Simulation summary

crystal	space group	method	5s orbital population per Te atom (occupied states)	normalized first moment of the occupied Te 5s projected density of states about the VBM [eV]	5p orbital population per Te atom (occupied states)	normalized first moment of the occupied Te 5p projected density of states about the VBM [eV]	2p orbital population per O atom (occupied states)	normalized first moment of the occupied O 2p projected density of states about the VBM [eV]
RbLaTe2O8	C2/c, No. 15	DFT (r2SCAN)	0.7	-9.32	1.3	-5.09	4.9	-2.02